Computed values

H_i in a supercell of m-HfO2(001) between Ti3AlC(001) electrode slabs, electrode side of interface 1, 4.1 Å from the interface, 7.5×10¹³ /cm² by HSE06 (remark: one site in one model; run without spin) => Bader partial charge of H -0.91 e
H_i in a supercell of a-SiO2 between TiN(001) electrode slabs with an added 1.7 O per nm², electrode side of interface 1, 3.2 Å from the interface, 8.6×10¹³ /cm² by LAK (remark: one site in one model) => Bader partial charge of H -0.43 e
interstitial H in a stack of amorphous HfO2 between TiN(001) electrodes, 3.2 Å inside the electrode from interface 1, 8.6×10¹³ per cm² by HSE06 (remark: one site in one model) => Bader partial charge of H -0.40 e
anatase (TiO2), H interstitial defect (H_i) by r2SCAN => net atomic charge of H from Bader analysis, defect charge state +1 0.62 e